Simulation summary

Compound, Symmetry, Method, Result
Sc6Ru5Pd, "Immm, No. 71", DFT (r2SCAN), optical absorption per unit volume of a small spherical particle in water between 400 and 700 nm 15 μm²/μm³; optical absorption per unit volume of a small spherical particle in water between 700 and 1350 nm 8.7 μm²/μm³
SrCaPt4, "F-43m, No. 216", DFT (r2SCAN), number of electrons in occupied 5d states per Pt atom 9.2; normalized first moment of the occupied Pt 5d projected density of states about EF -3.32 eV
Li6NiH8, "Fm-3m, No. 225", DFT (r2SCAN), electron density-of-states effective mass 0.60 m₀; Nc at 300 K 1.2e+19 per cm³; energy separation to the next conduction band of the same spin 0.79 eV; mh* 0.54 m₀; density of states effective mass of holes 1.5 m₀; VB effective density of states at 300 K 4.8e+19 per cm³
LaNi3, "R-3m, No. 166", DFT (r2SCAN), unscreened free-carrier plasma energy ħω_p 2.35 eV; unscreened plasma energy (minimum over polarisation directions) 2.17 eV; lowest-energy plasmon 11.18 eV; −ε1/ε2 at 633 nm 0.08; αs (opaque sample) 39 %; luminous transmittance of a 10 nm thick film 19 %
Sr3BrCl5, "C2/m, No. 12", r2SCAN+rVV10, number of electrons in occupied 4p states per Br atom 5.8; DOS-weighted average of E − E_VBM over occupied Br 4p states -0.64 eV; number of electrons in occupied 3p states per Cl atom 5.8; DOS-weighted average of E − E_VBM over occupied Cl 3p states -1.23 eV
Au5Ga2Al2, "P-1, No. 2", DFT (r2SCAN), mean atoms-in-molecules (AIM) charge on Au -0.99 e; mean atoms-in-molecules (AIM) charge on Ga 0.61 e; mean atoms-in-molecules (AIM) charge on Al 1.86 e
LaSn2Bi2, "Cmcm, No. 63", r2SCAN+rVV10, unscreened free-carrier plasma energy ħω_p 5.03 eV; unscreened plasma energy (minimum over polarisation directions) 3.87 eV; lowest-energy plasmon 13.81 eV; −ε1/ε2 at 633 nm 0.69; αs (opaque sample) 27 %; luminous transmittance of a 10 nm thick film 17 %
CsCdGaBr4, "P21/m, No. 11", r2SCAN+rVV10, E_hull 100 meV/atom; atomization energy per atom 2.75 eV per atom; density 4.37 g/cm3
LaIrSi2, "Cmcm, No. 63", DFT (r2SCAN), number of electrons in occupied 5d states per La atom 2.2; normalized first moment of the occupied La 5d projected density of states about EF -2.71 eV; number of electrons in occupied 4f states per La atom 0.2; normalized first moment of the occupied La 4f projected density of states about EF -1.94 eV; number of electrons in occupied 5d states per Ir atom 8.1; normalized first moment of the occupied Ir 5d projected density of states about EF -3.19 eV
K4Ce3HfSe8, "R-3m, No. 166", r2SCAN+rVV10, total magnetic moment per atom 0.24 μB/atom
Sr2GaSn, "P21/m, No. 11", DFT (r2SCAN), closest Ga–Sn contact distance 2.81 Å; closest Sr–Ga contact distance 3.38 Å
NbMnPd14, P4/mmm, DFT (r2SCAN), plasma frequency ωp 3.87 eV; root-mean-square Fermi velocity 3.12 ×10⁵ m/s; λ × ρ0 13.0 ×10⁻¹⁶ Ω m²; lowest Drude plasma frequency 3.39 eV; Drude plasma energy (maximum over directions) 4.09 eV; resistivity × MFP along the best axis 12.0 ×10⁻¹⁶ Ω m²
Tl2Ba4O6(CO3), "Cm, No. 8", r2SCAN shifted to the HSE06 gap, n(0) 1.97; ion-clamped dielectric constant 3.89; refractive index at 589 nm 2.04; birefringence in the long-wavelength limit 0.065; birefringence at 589 nm 0.057; constringence 18
Tl3W2Cl9, P63/mmc, r2SCAN+U+rVV10, mean atoms-in-molecules (AIM) charge on Tl 0.79 e; mean atoms-in-molecules (AIM) charge on W 1.74 e; mean atoms-in-molecules (AIM) charge on Cl -0.65 e
Au4Zn2Ga, "Cmcm, No. 63", DFT (r2SCAN), closest Au–Ga contact distance 2.54 Å; closest Au–Zn contact distance 2.66 Å
PdIn, "P213, No. 198", DFT (r2SCAN), closest Pd–In contact distance 2.75 Å